the RPA on the rivals' mixture (on r2SCAN's orbitals) run on Mn2Pd3S6 in R-3m, rhombohedral finished: RPA energy relative to competing phases = 76 meV per atom
the RPA on the rivals' mixture (on r2SCAN's orbitals) run on AlSnF7 in Imma, orthorhombic finished: RPA energy relative to competing phases = 18 meV per atom
the RPA on the rivals' mixture (on r2SCAN's orbitals) run on RbSr2AsI2 in P-3m1, trigonal finished: RPA energy relative to competing phases = 10 meV per atom
the RPA on the rivals' mixture (on r2SCAN's orbitals) run on ZrTiO4 in C2/c, monoclinic finished: RPA energy relative to competing phases = -13 meV per atom
the RPA on the rivals' mixture (on r2SCAN's orbitals) run on Cu2GaBS4 in I-42m finished: RPA energy relative to competing phases = 48 meV per atom
the RPA on the rivals' mixture (on r2SCAN's orbitals) run on Li5N in C2/c, monoclinic finished: RPA energy relative to competing phases = 48 meV per atom